r2SCAN predicts that Sc$_4$RhCu$_2$Ag (space group R$\bar{3}$m, No. 166) has a worst-axis ρ$_{0λ}$ of 11.4 ×10⁻¹⁶ Ω m².
r2SCAN+U+rVV10 gives Co(NH3)2Cl2 (space group C2/m) a largest spin magnetic moment in an atom-centered sphere of 2.58 μ_B.
r2SCAN predicts that LaAlO$_3$ (space group P2$_1$/c, No. 14) has a distance to the convex hull of 101 meV atom⁻¹, an atomization energy per atom of 6.73 eV per atom and a ρ of 4.63 g/cm³. In the lab, LaAlO3 (rhombohedral perovskite, R-3c) shows a density of 6.51 g/cm³.
r2SCAN gives Sc3Ni2Ge3 (space group Cmcm) an interband ε$_2$ at 0.5 eV of 54, an interband ε$_2$ at 0.75 eV of 37, an interband ε$_2$ at 1 eV of 27, an interband ε$_2$ at 1.25 eV of 23, an interband ε$_2$ at 1.5 eV of 19 and an interband ε$_2$ at 2 eV of 17.
r2SCAN+U predicts that MnPtTiO$_6$ (space group P$\bar{3}$1c, No. 163) has a m* of holes parallel to the (001) plane of 5.3 m_0 and a c-axis hole mass m$_h$,c of 1.7 m_0.
r2SCAN gives IrB (space group Cmcm, No. 63) a lightness (L*) of 75, a CIE a* of 1, a b* coordinate in CIELAB colour space of -1 and a C* of 1.
r2SCAN gives TiSbPoO6 (space group P312) a magnetic moment of 0.00 μ_B/atom.
r2SCAN+rVV10 gives K2PtTe2 (space group Immm) a number of electrons in occupied 5p states per Te atom of 4.7 and a DOS-weighted average of E − E$_{VBM}$ over occupied Te 5p states of -2.39 eV.